Simulation summary

[rev-vdW-DF2] BF3 on an otherwise clean Mo(110) surface, molecular adsorbate, areal density 0.89 nm⁻²: shortest bond from adsorbate B to surface Mo = 2.48 Å